Computed values

Formula	System	Functional	Remark	Result
hcp Ru(10-11) roughened by 0.5 monolayer of its own atoms on random lattice sites	mean of 2 samples, cut with its top layer 0.34 Å above the next, 105 Å² surface cell	PBEsol + Boltzmann transport	the same calculation in r2SCAN missed its lab check	diffuseness 1 - p of electron scattering (share of drift momentum lost, 0 if specular) 0.882; added resistivity times thickness per surface of a thick film (averaged over current directions) 7.99 μΩ cm nm; added resistivity times thickness per surface of a thick film (current along [1-210]) 8.00 μΩ cm nm; added resistivity times thickness per surface of a thick film (current along [10-1-2]) 7.97 μΩ cm nm
atomic nitrogen on the aluminum-terminated (100) facet of NiAl in the CsCl structure (one adatom per cell)	simulation cell covering 131 Å² of surface	PBEsol + Boltzmann transport	the same calculation in r2SCAN missed its lab check on pure metals	diffuseness 1 - p of electron scattering (share of drift momentum lost, 0 if specular) 0.384; added resistivity times thickness per surface of a thick film 4.40 μΩ cm nm; diffuse-scattering cross-section per defect 47.3 Å²; rise in resistivity times thickness over the clean surface's, scaled to one defect per nm² 5.42 μΩ cm nm
D022 Al3Ti(112) under a thin melt-quenched SiO2 layer	film areal density 38×10¹⁴ cm⁻², averaged over 2 structural models, A = 110 Å²	PBEsol + Boltzmann transport	the same calculation in r2SCAN missed its lab check on pure metals; a learned potential made the layer	diffuseness 1 - p of electron scattering (share of drift momentum lost, 0 if specular) 0.925; added resistivity times thickness per surface of a thick film (averaged over current directions) 23.34 μΩ cm nm; added resistivity times thickness per surface of a thick film (current along [11-1]) 27.83 μΩ cm nm; added resistivity times thickness per surface of a thick film (current along [1-10]) 18.85 μΩ cm nm
thin melt-quenched Si₃N₄ film on fcc Ir(111)	film areal density 48×10¹⁴ cm⁻², averaged over 2 structural models, A = 102 Å²	LAK + Boltzmann transport	the same calculation in r2SCAN missed its lab check; a learned potential made the layer	diffuseness 1 - p of electron scattering (share of drift momentum lost, 0 if specular) 0.813; added resistivity times thickness per surface of a thick film 4.81 μΩ cm nm
Os₂Al₃-type Ru₂Al₃(110) capped with a thin melt-quenched SiO₂ layer	film areal density 39×10¹⁴ cm⁻², averaged over 2 structural models, A = 155 Å²	PBEsol + Boltzmann transport	the same calculation in r2SCAN missed its lab check on pure metals; a learned potential made the layer	diffuseness 1 - p of electron scattering (share of drift momentum lost, 0 if specular) 0.827; added resistivity times thickness per surface of a thick film (averaged over current directions) 40.95 μΩ cm nm; added resistivity times thickness per surface of a thick film (current along [1-10]) 27.46 μΩ cm nm; added resistivity times thickness per surface of a thick film (current along [001]) 54.44 μΩ cm nm
CsCl-type RuAl(110) surface with an annealed, randomly deposited O coverage of 4.0 nm⁻²	2-sample average, 101 Å² lateral cell	PBEsol + Boltzmann transport	the same calculation in r2SCAN missed its lab check on pure metals	diffuseness 1 - p of electron scattering (share of drift momentum lost, 0 if specular) 0.755; added resistivity times thickness per surface of a thick film (averaged over current directions) 8.20 μΩ cm nm; added resistivity times thickness per surface of a thick film (current along [001]) 4.24 μΩ cm nm; added resistivity times thickness per surface of a thick film (current along [1-10]) 12.17 μΩ cm nm
CsCl-type IrAl(110) surface with an annealed, randomly deposited F coverage of 7.9 nm⁻²	2-sample average, 101 Å² lateral cell	LAK + Boltzmann transport	the same calculation in r2SCAN missed its lab check on pure metals; a wider cell would probably scatter more	diffuseness 1 - p of electron scattering (share of drift momentum lost, 0 if specular) 0.468; added resistivity times thickness per surface of a thick film (averaged over current directions) 22.82 μΩ cm nm; added resistivity times thickness per surface of a thick film (current along [001]) 14.86 μΩ cm nm; added resistivity times thickness per surface of a thick film (current along [1-10]) 31.04 μΩ cm nm
bcc Mo(110) roughened by 0.5 monolayer of its own atoms on random lattice sites and then with 3.6 Cl atoms per nm², deposited at random and annealed	2-sample average, 112 Å² lateral cell	PBEsol + Boltzmann transport	the same calculation in r2SCAN missed its lab check	diffuseness 1 - p of electron scattering (share of drift momentum lost, 0 if specular) 0.802; added resistivity times thickness per surface of a thick film (averaged over current directions) 8.22 μΩ cm nm; added resistivity times thickness per surface of a thick film (current along [001]) 9.61 μΩ cm nm; added resistivity times thickness per surface of a thick film (current along [1-10]) 6.83 μΩ cm nm
TaN/W(110) interface with a thin melt-quenched TaN layer on bcc W	film areal density 44×10¹⁴ cm⁻², averaged over 2 structural models, A = 114 Å²	LAK + Boltzmann transport	the same calculation in r2SCAN missed its lab check; a learned potential made the layer	diffuseness 1 - p of electron scattering (share of drift momentum lost, 0 if specular) 0.635; added resistivity times thickness per surface of a thick film (averaged over current directions) 10.36 μΩ cm nm; added resistivity times thickness per surface of a thick film (current along [001]) 13.84 μΩ cm nm; added resistivity times thickness per surface of a thick film (current along [1-10]) 6.86 μΩ cm nm
body-centered cubic W(100) with one adsorbed Ta atom in each surface cell	simulation cell covering 161 Å² of surface	PBEsol + Boltzmann transport	the same calculation in r2SCAN missed its lab check; the bare face reconstructs in this cell	diffuseness 1 - p of electron scattering (share of drift momentum lost, 0 if specular) 0.682; added resistivity times thickness per surface of a thick film 11.80 μΩ cm nm; diffuse-scattering cross-section per defect 32.6 Å²; rise in resistivity times thickness over the clean surface's, scaled to one defect per nm² 5.64 μΩ cm nm
P21/m AuAl(010) under a thin melt-quenched TiN layer	layer of 44 atoms per nm², mean of 2 samples, 160 Å² surface cell, cell with β = 92°	PBEsol + SOC + Boltzmann transport	the same calculation in r2SCAN missed its lab check on pure metals; a learned potential made the layer; so thin a layer can crystallize, which makes the result depend on the cell; a wider cell would probably scatter more	diffuseness 1 - p of electron scattering (share of drift momentum lost, 0 if specular) 0.665; added resistivity times thickness per surface of a thick film (averaged over current directions) 13.93 μΩ cm nm; added resistivity times thickness per surface of a thick film (current along [100]) 17.45 μΩ cm nm; added resistivity times thickness per surface of a thick film (current perpendicular to [100]) 10.41 μΩ cm nm
P21/m AuAl(010) with one adsorbed O atom per cell	160 Å² surface cell, cell with β = 92°	r2SCAN + Boltzmann transport	this method missed its lab check on pure metals; includes a change of the whole surface's reconstruction; a wider cell would probably scatter more	diffuseness 1 - p of electron scattering (share of drift momentum lost, 0 if specular) 0.414; added resistivity times thickness per surface of a thick film (averaged over current directions) 8.48 μΩ cm nm; added resistivity times thickness per surface of a thick film (current along [100]) 10.74 μΩ cm nm; added resistivity times thickness per surface of a thick film (current perpendicular to [100]) 6.24 μΩ cm nm; diffuse-scattering cross-section per defect 29.1 Å²; rise in resistivity times thickness over the clean surface's, scaled to one defect per nm² 5.95 μΩ cm nm
D019 Al3Y(0001) with a flat, clean surface	simulation cell covering 137 Å² of surface	r2SCAN + Boltzmann transport	this method missed its lab check on pure metals	diffuseness 1 - p of electron scattering (share of drift momentum lost, 0 if specular) 0.336; added resistivity times thickness per surface of a thick film 20.14 μΩ cm nm; diffuseness 1 - p of electron scattering (share of drift momentum lost, 0 if specular) (before relaxation) 0.325; added resistivity times thickness per surface of a thick film (if it were fully diffuse) 59.98 μΩ cm nm
D022 Al3Hf(112) with a flat, clean surface	(1×1) slab	PBEsol + Boltzmann transport	the same calculation in r2SCAN missed its lab check on pure metals	diffuseness 1 - p of electron scattering (share of drift momentum lost, 0 if specular) 0.712; added resistivity times thickness per surface of a thick film (averaged over current directions) 18.83 μΩ cm nm; added resistivity times thickness per surface of a thick film (current along [11-1]) 20.13 μΩ cm nm; added resistivity times thickness per surface of a thick film (current along [1-10]) 17.52 μΩ cm nm; diffuseness 1 - p of electron scattering (share of drift momentum lost, 0 if specular) (before relaxation) 0.697; added resistivity times thickness per surface of a thick film (if it were fully diffuse) 26.44 μΩ cm nm
fcc Ir(100) with 7.6 × 10¹⁴ O atoms/cm², randomly deposited and annealed	2-sample average, 118 Å² lateral cell	LAK + Boltzmann transport	the same calculation in r2SCAN missed its lab check	diffuseness 1 - p of electron scattering (share of drift momentum lost, 0 if specular) 0.705; added resistivity times thickness per surface of a thick film 5.29 μΩ cm nm
Al-terminated θ-CuAl2(100) with one adsorbed O atom per cell	cut with its top layer 1.09 Å above the next (Al) layer, 115 Å² surface cell	r2SCAN + Boltzmann transport	this method missed its lab check on pure metals; the bare face reconstructs in this cell; includes a change of the whole surface's reconstruction	diffuseness 1 - p of electron scattering (share of drift momentum lost, 0 if specular) 0.637; added resistivity times thickness per surface of a thick film (averaged over current directions) 9.29 μΩ cm nm; added resistivity times thickness per surface of a thick film (current along [001]) 7.79 μΩ cm nm; added resistivity times thickness per surface of a thick film (current along [010]) 10.78 μΩ cm nm; diffuse-scattering cross-section per defect 19.4 Å²; rise in resistivity times thickness over the clean surface's, scaled to one defect per nm² 2.83 μΩ cm nm
atomic fluorine on the silicon-terminated (001) facet of NiSi in the MnP structure (one adatom per cell)	termination whose next layer down is (Ni) at a depth of 0.59 Å, periodic surface cell of 103 Å²	LAK + Boltzmann transport	the same calculation in r2SCAN missed its lab check on pure metals; the bare face reconstructs in this cell	diffuseness 1 - p of electron scattering (share of drift momentum lost, 0 if specular) 0.438; added resistivity times thickness per surface of a thick film (averaged over current directions) 7.86 μΩ cm nm; added resistivity times thickness per surface of a thick film (current along [010]) 9.07 μΩ cm nm; added resistivity times thickness per surface of a thick film (current along [100]) 6.62 μΩ cm nm; diffuse-scattering cross-section per defect 1.9 Å²; rise in resistivity times thickness over the clean surface's, scaled to one defect per nm² 0.34 μΩ cm nm
thin melt-quenched SiO₂ film on fcc Cu(110)	film areal density 39×10¹⁴ cm⁻², averaged over 2 structural models, A = 108 Å²	r2SCAN + Boltzmann transport	this method missed its lab check; a learned potential made the layer	diffuseness 1 - p of electron scattering (share of drift momentum lost, 0 if specular) 0.357; added resistivity times thickness per surface of a thick film (averaged over current directions) 4.70 μΩ cm nm; added resistivity times thickness per surface of a thick film (current along [1-10]) 4.48 μΩ cm nm; added resistivity times thickness per surface of a thick film (current along [001]) 4.92 μΩ cm nm
Al-terminated θ-CuAl2(110) under a thin melt-quenched SiO2 layer deposited with about 4 extra O atoms per nm²	layer of 43 atoms per nm², mean of 2 samples, cut with its top layer 1.35 Å above the next (Al) layer, termination variant 1, 163 Å² surface cell	r2SCAN + Boltzmann transport	this method missed its lab check on pure metals; a learned potential made the layer	diffuseness 1 - p of electron scattering (share of drift momentum lost, 0 if specular) 0.747; added resistivity times thickness per surface of a thick film (averaged over current directions) 9.78 μΩ cm nm; added resistivity times thickness per surface of a thick film (current along [001]) 8.84 μΩ cm nm; added resistivity times thickness per surface of a thick film (current along [1-10]) 10.73 μΩ cm nm
fcc Ir(111) under a monolayer of hexagonal BN	simulation cell covering 102 Å² of surface	PBEsol + SOC + Boltzmann transport	the same calculation in r2SCAN missed its lab check	diffuseness 1 - p of electron scattering (share of drift momentum lost, 0 if specular) 0.500; added resistivity times thickness per surface of a thick film 3.12 μΩ cm nm
Al-terminated C2/m CuAl(001) with one adsorbed F atom per cell	cut with its top layer 0.22 Å above the next (Al) layer, termination variant 1, 146 Å² surface cell, cell with β = 125°	LAK + Boltzmann transport	the same calculation in r2SCAN missed its lab check on pure metals; the bare face reconstructs in this cell	diffuseness 1 - p of electron scattering (share of drift momentum lost, 0 if specular) 0.604; added resistivity times thickness per surface of a thick film (averaged over current directions) 14.21 μΩ cm nm; added resistivity times thickness per surface of a thick film (current along [010]) 10.22 μΩ cm nm; added resistivity times thickness per surface of a thick film (current along [100]) 18.18 μΩ cm nm; diffuse-scattering cross-section per defect 4.8 Å²; rise in resistivity times thickness over the clean surface's, scaled to one defect per nm² 1.13 μΩ cm nm
fcc Al(111) under a monolayer of hexagonal BN	simulation cell covering 111 Å² of surface	PBEsol + Boltzmann transport	the same calculation in r2SCAN missed its lab check	diffuseness 1 - p of electron scattering (share of drift momentum lost, 0 if specular) 0.489; added resistivity times thickness per surface of a thick film 4.37 μΩ cm nm
fcc Cu(100) roughened by a compact island of about half a monolayer of its own atoms	102 Å² surface cell	PBEsol + Boltzmann transport	the same calculation in r2SCAN missed its lab check	diffuseness 1 - p of electron scattering (share of drift momentum lost, 0 if specular) 0.483; added resistivity times thickness per surface of a thick film 5.54 μΩ cm nm
D022 Al3Ti(112) with one adsorbed N atom per cell	simulation cell covering 110 Å² of surface	LAK + Boltzmann transport	the same calculation in r2SCAN missed its lab check on pure metals	diffuseness 1 - p of electron scattering (share of drift momentum lost, 0 if specular) 0.850; added resistivity times thickness per surface of a thick film (averaged over current directions) 21.46 μΩ cm nm; added resistivity times thickness per surface of a thick film (current along [11-1]) 25.04 μΩ cm nm; added resistivity times thickness per surface of a thick film (current along [1-10]) 17.87 μΩ cm nm; diffuse-scattering cross-section per defect 17.5 Å²; rise in resistivity times thickness over the clean surface's, scaled to one defect per nm² 4.43 μΩ cm nm